First-principles data

Crystal & Space group & System & Functional & Result \\
\hline
ZnGaAsTe & P-3m1 & - & r²SCAN+rVV10 & mass per unit volume 5.45 g/cm^3; E_hull (compound itself excluded from the hull) 241 meV atom⁻¹; cohesive energy per atom 2.82 eV per atom; D(EF) 0.45 per eV per atom \\
La2Tl5Sn3 & Cmmm & - & r²SCAN & mass per unit volume 9.57 g/cm^3; E_hull (compound itself excluded from the hull) 38 meV atom⁻¹; cohesive energy per atom 3.19 eV per atom; D(EF) 0.54 per eV per atom \\
Ti4Pt2C3 & P4/mmm & - & r²SCAN & mass per unit volume 9.40 g/cm^3; E_hull (compound itself excluded from the hull) 66 meV atom⁻¹; cohesive energy per atom 6.79 eV per atom; D(EF) 0.33 per eV per atom \\
Li2Hf3Te7 & R3 & - & r²SCAN & mass per unit volume 6.68 g/cm^3; E_hull (compound itself excluded from the hull) 34 meV atom⁻¹; cohesive energy per atom 4.19 eV per atom \\
Cs2S6O19 & C2/c & spin-restricted & r²SCAN+rVV10 & mass per unit volume 2.86 g/cm^3; cohesive energy per atom 4.20 eV per atom \\
AsTeSe2 & P1 & - & r²SCAN+rVV10 & mass per unit volume 4.58 g/cm^3; E_hull (compound itself excluded from the hull) 66 meV atom⁻¹; cohesive energy per atom 2.76 eV per atom \\
Cs3Sc8Th3Se16 & R-3m & - & r²SCAN & mass per unit volume 5.48 g/cm^3; E_hull (compound itself excluded from the hull) 31 meV atom⁻¹; cohesive energy per atom 4.95 eV per atom; D(EF) 0.42 per eV per atom \\
KNa(HNO3)4(NO3)2 & P1 & - & r²SCAN+rVV10 & mass per unit volume 2.14 g/cm^3; E_hull (compound itself excluded from the hull) 20 meV atom⁻¹; cohesive energy per atom 3.73 eV per atom \\
CuGaAlO3(OH) & Pmn21 & - & r²SCAN+D4 & mass per unit volume 5.08 g/cm^3; E_hull (compound itself excluded from the hull) 30 meV atom⁻¹ \\
Bi2In4S9 & P21/m & - & r²SCAN+rVV10 & mass per unit volume 5.50 g/cm^3; E_hull (compound itself excluded from the hull) 4 meV atom⁻¹; cohesive energy per atom 3.56 eV per atom \\
Ti3Sn2B4 & Immm & - & r²SCAN & mass per unit volume 5.89 g/cm^3; E_hull (compound itself excluded from the hull) 147 meV atom⁻¹; cohesive energy per atom 5.72 eV per atom; D(EF) 0.30 per eV per atom \\
RuIr8(NH3)2(AsS)8(S2) & P21/c & - & rev-vdW-DF2 & mass per unit volume 8.60 g/cm^3; E_hull (compound itself excluded from the hull) 43 meV atom⁻¹ \\